| Formula | Space group | Method | Volume [Å³ per atom] |
|---|---|---|---|
| BaNi2S3 | Cmcm | r2SCAN | 20.9 |
| ZrMnBa2O6 | Fm-3m | r2SCAN+U | 13.2 |
| RhSrGeH | P4/nmm | r2SCAN | 18.3 |
| CoCu3Cs2F12 | P1 | r2SCAN+U | 15.1 |